When Al on Zn's site in wurtzite ZnO (P63mc) (charge +1, no free-carrier scattering, 1e20 defects/cm³, averaged over directions) is calculated with r²SCAN + T-matrix and Boltzmann transport (remark: this method missed its lab check on dopants that give free carriers; the defect's scattering is probably a little low), the lattice thermal conductivity (LTC) at T = 200 K is 62.8 W m-1 K-1, the lattice thermal conductivity (LTC) at T = 400 K is 28.8 W m-1 K-1 and the lattice thermal conductivity (LTC) at T = 600 K is 18.0 W m-1 K-1. When gaseous AlMe2(SH)⁻ (doublet, anion of: dimethyl(sulfanyl)aluminium) is calculated with ωB97X-D3(BJ), the vibrational zero-point energy is 2.158 eV. When the gas-phase dissociation GeMe2I → GeMe2 + I is calculated with r²SCAN-D4//ωB97X-D3(BJ) (remark: not checked against measurements; a structure keeps a stray imaginary mode), the 0 K bond dissociation energy is 2.14 eV. We ran r²SCAN on the bound H–vacancy pair, with the vacancy on the C site, in TaC (Fm-3m) (H coordinated by 6 Ta, vacancy formation energy included, H referenced to H2 gas and removed C to elemental C) (remark: not checked against measurements) and found that its heat of solution without zero-point correction is 0.72 eV and its dissolution energy including zero-point vibrational energy is 0.69 eV. When the 180° domain wall on (010) in polar orthorhombic (Pca21) ZrO2 (with the tetragonal pattern reversed and the polar layers in register, which is locally Pbca, strained across the polar axis by 0% along a and +1.5% along b) is calculated with r²SCAN+rVV10 (remark: not checked against measurements), the calculated energy band gap (of a single domain, on the supercell's k-mesh) is 4.4 eV, the calculated energy band gap (with the walls, on the supercell's k-mesh) is 4.3 eV, the VBM shift relative to a single domain is -0.01 eV and the CBM relative to the single-domain CBM is -0.12 eV. We ran r²SCAN+rVV10 on the reaction HfCl4 → HfCl3* + Cl* at a full inhibitor layer of benzenethiol (bound by PhSH + OH* → C6H5S* + H2O; 4.2 per nm²), less one molecule per cell, on amorphous HfO2 with 6.7 OH per nm² (1.19 nm² cell) (remark: not checked against measurements; one patch of a glass that a learned potential made; the top may be a constrained point on the way into the layer) and found that its energy of the transition state with respect to the separated reactants is -0.46 eV, its activation barrier relative to the adsorbed state is 0.88 eV and its ΔETS = ETS(with inhibitor) − ETS(without inhibitor), best site on each surface is 1.81 eV. We ran r²SCAN on the point defect P_Si in hexagonal MoSi2 (remark: may be far off, from a poor partition) and found that its phosphorus Bader net charge at a total defect charge of +1 is -0.78 e. We ran r²SCAN on an O atom (bonded to 1 In and 2 Ga; 3.36 Å from the defect) at interstitial H (charge +1; as a hydroxyl; nearest metals Ga at 2.4 Å, In at 2.7 Å, Ga at 3.3 Å, Zn at 3.5 Å and Ga at 3.7 Å) in low-density a-InGaZnO4 (ρ = 4.75 g/cm³) (remark: such values missed their lab check; a learned potential made the glass) and found that its electric quadrupole coupling constant C_Q of the O-17 nucleus is 5.85 MHz and its quadrupolar asymmetry is 0.29. We ran rev-vdW-DF2 on splitting of chemisorbed Ir(CO) into a iridium adatom and adsorbed CO on Ir(111) (remark: this method puts whole depositions too far uphill) and found that its ΔE of reaction with adsorbates at infinite separation is 0.11 eV. We ran r²SCAN ΔSCF on a nearest-neighbor Mg_Al–O_N pair in wurtzite AlN (charge 0, atom: O with 3 Al at 1.89 to 1.91 Å and 1 Mg at 2.08 Å, part of the defect) (remark: such values missed their lab check) and found that its O 1s XPS chemical shift vs. O on the N site (q = +1) is -0.84 eV, its O 1s BE shift due to initial-state effects, relative to the O-on-N defect at q = +1 is -1.00 eV and its final-state component of the O 1s CLS (vs. O_N with q = +1) is 0.16 eV. As measured, CdTiO3 (phase not stated) has a band gap of 2.8 eV. When ferroelectric perovskite CdTiO3 (Pna21) is calculated with LDA (remark: this method missed its lab check), the calculated energy band gap is 2.4 eV. When gaseous IrF2Cl (name: chlorodifluoroiridium) is calculated with binary-encounter-Bethe (BEB) theory on Hartree-Fock orbitals with an ωB97M-V threshold (remark: not checked against measurements; Hartree-Fock's electronic state may differ from DFT's), the total ionisation cross section σ_ion for 12 eV electrons is 0.0664 Å², the total ionisation cross section σ_ion for 15 eV electrons is 0.606 Å², the total ionisation cross section σ_ion for 20 eV electrons is 2.19 Å², the total ionisation cross section σ_ion for 30 eV electrons is 5.14 Å², the total ionisation cross section σ_ion for 50 eV electrons is 7.97 Å² and the total ionisation cross section σ_ion for 70 eV electrons is 8.91 Å². We ran transition-state theory on HSE06-D3(BJ)//r²SCAN+rVV10 on the reaction SiH2Cl2(g) → SiH2Cl* + Cl* (dissociative adsorption) at the two atoms of one dimer (bare Si and bare Si) on otherwise Cl-terminated Si(001)-(2×1) (cell cross-section 2.36 nm² parallel to the surface) (remark: r2SCAN+rVV10 missed its lab check on barriers) and found that its log10 r (r in s⁻¹ per free site), from the gas phase at 1 Torr and 800 °C is 4.1, its log10 r (r in s⁻¹ per free site), from the gas phase at 1 Torr and 1000 °C is 3.8, its log10(k/s⁻¹) from the adsorbed state at 400 °C is 11.3, its log10(k/s⁻¹) from the adsorbed state at 600 °C is 11.5, its log10(k/s⁻¹) from the adsorbed state at 800 °C is 11.7 and its log10(k/s⁻¹) from the adsorbed state at 1000 °C is 11.8. We ran HSE06 on S on As's site in cubic BAs (F-43m) (remark: a further charge may be stable; this method missed its lab check) and found that its q_max (stable charge states) is 1 e and its q_min (lowest stable charge state) is 0.00 e. We ran HSE06//r²SCAN+rVV10 on the reaction 1/2 O2(g) → O(surface) on chlorine-terminated (100) surface of Si0.5Ge0.5 in the 2×1 reconstruction, each dimer atom singly capped, following adsorption of 3.3 oxygen atoms per square nanometer (simulation cell with a 1.23 nm² cross-section parallel to the surface) (remark: r2SCAN+rVV10 missed its lab check on metals; a rebuilt layer, which a real surface needn't reach; one random arrangement of the alloy) and found that its mean ΔE_rxn from zero up to this coverage is -3.62 eV and its mean ΔE_rxn from 1.6 nm⁻² up to this coverage is -3.74 eV. When Zr-doped wurtzite AlN with Zr on 6.25% of cation sites and charge-compensating vacancies on 2.08% of cation sites ((0001) film, εxx = εyy = -3%, single SQS cell (Al44Zr3N48)) is calculated with GGA-PBEsol (remark: the same calculation in r2SCAN+rVV10 missed its lab check), the high-frequency dielectric constant perpendicular to the c axis is 4.80 and the extraordinary component of the high-frequency dielectric tensor, E ∥ c is 5.10. We ran r²SCAN + a Boltzmann size-effect model on CrB-type YSi (Cmcm) ((010) top surface, current in that plane and perpendicular to [001], single crystal with fully diffuse surfaces) (remark: not checked against measurements; its bulk resistivity comes from a calculation that missed its lab check) and found that its electrical resistivity as a 5 nm thin film at 295 K is 123 μΩ cm, its electrical resistivity as a 10 nm thin film at 295 K is 100 μΩ cm and its electrical resistivity as a 20 nm thin film at 295 K is 87.5 μΩ cm. We ran r²SCAN+rVV10//rev-vdW-DF2 on MoH* + H* -> Mo* + H2* on molybdenum(321) (remark: the same calculation in rev-vdW-DF2 missed its lab check; probably too high; no saddle, and the path may rise further) and found that its Ea along the proposed path (from separately adsorbed reactants) is 1.23 eV. When a C atom (bonded to H and 2 C, and to Ru of the surface; one of 3 alike) of intact adsorbed benzene on bare Ru(0001) (coverage 0.99 per nm²) is calculated with PBEsol ΔSCF on r²SCAN+rVV10 geometries (remark: its lab check passed, but had no case like this), the C 1s XPS peak position on a Fermi-referenced binding-energy scale calibrated with one measured line is 284.31 eV. When the reaction O-H* + MoO2Cl2 → O-MoO2Cl* + HCl at a full inhibitor layer of 3-hexyne (bound by hexyne + H* → C6H11*; 2.7 per nm²) on amorphous TiO2 with 4.1 OH per nm² (1.46 nm² cell) is calculated with rev-vdW-DF2//r²SCAN+rVV10 (remark: not checked against measurements; one patch of a glass that a learned potential made), the reaction energy to the adsorbed products, relative to the separated reactants is -0.32 eV. We ran r²SCAN on Zr on Al's site in zinc-blende AlAs (F-43m) (charge +1) and found that its isotropic on-site force constant of Zr is 13.1 eV/Å². When the Σ11 (113)[1-10] symmetric tilt grain boundary in rock-salt MgO is calculated with r²SCAN (remark: not checked against measurements), the reversible work of separation into plain, relaxed crystal faces is 4.25 J/m² and the Griffith work of fracture of the perfect crystal on the boundary planes is 6.98 J/m². We ran r²SCAN on a freestanding [110]-oriented nanowire, 0.63 nm in diameter, of Cu (Fm-3m) (periodic cell of 7 atoms, current parallel to the wire, at 300 K) (remark: not checked against measurements) and found that its conductance in the ballistic limit is 5.98 G₀, its Sharvin conductance per unit area is 1.47 ×10¹⁵ S/m², its ballistic conductance per unit area normalised by its bulk value is 1.25 and its conductivity ratio σ/σ_bulk assuming equal, constant relaxation times is 1.15. When the reaction O-H* + MoCl5 → O-MoCl4* + HCl at a full inhibitor layer of 1,3-diisopropylimidazol-2-ylidene (bound by IiPr → IiPr*; 0.9 per nm²) on amorphous Al2O3 surface with an OH density of 7.2 nm⁻² (at a gas pressure of 10 Pa, in a 1.11 nm² simulation cell) is calculated with transition-state theory on optB88-vdW//r²SCAN+rVV10 (remark: not checked against measurements; one patch of a glass that a learned potential made; the slab has a lower form; with estimated vibrations), the Arrhenius activation energy for reaction from the adsorbed state (400 °C) is 0.56 eV, the log10 k_fwd (k_fwd in s⁻¹, adsorbed reactant) at 400 °C is 9.0, the log10 of the reverse rate constant in s⁻¹ at 400 °C is 6.3 and the log10 of the reactive uptake coefficient at 400 °C is 0.0. We ran optB88-vdW//rev-vdW-DF2 on the reaction Rh(C2H4)2(Cp)* + O* → Rh(cyclo[CCHCHCHCH])(C2H4)2* + OH* on Rh(111) (remark: the same calculation in rev-vdW-DF2 missed its lab check) and found that its Ea relative to separately adsorbed reactants is 1.20 eV. When the gas-phase dissociative ionization e⁻ + SrI2 → SrI⁺ + I + 2 e⁻ is calculated with PBE0-D3(BJ)//ωB97X-D3(BJ) (remark: not checked against measurements), the Eth (thermochemical, 0 K) is 9.22 eV. When a free-standing 0.42 nm thick (110) film of TiAl (P4/mmm) (indices of the four-atom cell, 3 atomic layers, both faces Al-terminated, 300 K, current along [001]) is calculated with RPBE on rescaled r²SCAN geometries (remark: not checked against measurements), the G_ball/W (ΔEF = -0.2 eV) is 4.38 G₀/nm, the G_ball/W (ΔEF = -0.1 eV) is 3.41 G₀/nm, the G_ball/W (ΔEF = +0.1 eV) is 3.35 G₀/nm and the G_ball/W (ΔEF = +0.2 eV) is 3.32 G₀/nm. We ran ωB97M(2)//PBE0-D3(BJ) on the gas-phase reaction SnCl3(NCO) → SnCl3 + NCO (remark: not checked against measurements) and found that its DH_298 (bond dissociation enthalpy) is 351.3 kJ/mol. When an fcc polycrystalline Ag interconnect with a 1 nm dielectric liner (trench twice as deep as wide, 295 K, diffuse walls, grain length a third of the conductor's width) is calculated with PBEsol + a Boltzmann-Landauer line model (remark: not checked against measurements; some of the line model's inputs missed their lab checks; the grain boundaries' resistance may not be converged; the grain boundaries' resistance may depend on the cell), the per-length wire resistance in a 12 nm wide trench is 570 Ω/μm. When antipolar orthorhombic Hf0.5Zr0.5O2 (Pbca) with 6.25 cat.% Ga, 6.25 cat.% Sc and charge-compensating oxygen vacancies (3.12% of O sites) (cell and ions relaxed to zero stress, single Hf14Zr14Ga2Sc2O62 SQS cell) is calculated with r²SCAN (remark: not checked against measurements; a more distorted form of the stress-free polar phase is lower), the relative energy (polar Pca2_1 phase = 0) is -6.0 meV per formula unit. We ran B3LYP-D4/C-PCM on the second intermediate in the aqueous cleavage of the Ge-Cl bond of Ge(OH)3-Cl by acid hydrolysis with H3O⁺ (3 further explicit waters, etchant at 1 mol/L, associative path; at this point: adduct) and found that its distance between the central Ge and the leaving Cl is 2.442 Å. We ran DD-r²SCAN on a nearest-neighbor N_C–H_i pair in 4H-SiC (C(k) site, total magnetization 0 μ_B (q = +2) and 1 μ_B (q = +1)) (remark: a lower electronic state was found; it has rearranged away from the named sites; one charge is never the lowest (negative U); the pair isn't bound at some charges; one vibration describes it poorly; from an extrapolated curve; such barriers missed their lab check, and real ones can be far lower) and found that its ΔEb for electron capture, q = +2 (classical, from potential energy curves along the configuration coordinate) is 0.01 eV, its Marcus barrier for electron capture in charge state +2 is 0.06 eV and its hole capture barrier from Marcus theory (initial charge state +1) is 0.00 eV.